| Formula | Space group | System | Functional | Magnetic moment [μB per atom] |
|---|---|---|---|---|
| CsCl-type CoSi | Pm-3m | -1.5% biaxial strain in the (001) plane | r²SCAN | 0.43 |